1. K₂Br₃ [R3̄c], at 6 GPa: PBEsol volume strain ε_V -24.72 %
2. MoAsBr [R3m], at 0.5 GPa: PBE+D3(BJ) volume strain ε_V -0.916 %
3. Zr₃SrO₆ [R32], at 5 GPa: PBEsol volume strain ε_V -3.054 %
4. GeSc₂Se₂Te₂ [I4̄m2], at 2 GPa: PBEsol volume strain ε_V -3.132 %
5. CuBiSeO [P4/nmm], at 8 GPa: PBE volume strain ε_V -8.280 %
6. ZrMoN2 [P-6m2], at 5 GPa: PBEsol volume strain ε_V -1.577 %
7. GaN₅O₁₄ [I4̄], at 3 GPa: r²SCAN+D3(BJ) volume strain ε_V -12.54 %
8. SnGeCS [R3m], at 4 GPa: PBEsol volume strain ε_V -5.211 %
9. PtSiCSn [P3m1], at 6 GPa: PBE volume strain ε_V -4.833 %
10. stannite CdCu₂SiTe₄, at 2 GPa: PBEsol volume strain ε_V -3.192 %
11. NbVSiN [R3m], at 1.5 GPa: r2SCAN volume strain ε_V -0.785 %
12. K2NiF4-type TiSr₂O₄, at 4 GPa: r2SCAN volume strain ε_V -2.659 %
13. HfTi2MoN4 [P3m1], at 6 GPa: PBE volume strain ε_V -2.039 %
14. hexagonal CrSi₂, at 4.5 GPa: r2SCAN volume strain ε_V -1.946 %
15. ReSTe [P6̄m2], at 6 GPa: PBE+D3(BJ) volume strain ε_V -8.687 %
16. Al3GaO6 [R3], at 4 GPa: PBEsol volume strain ε_V -1.621 %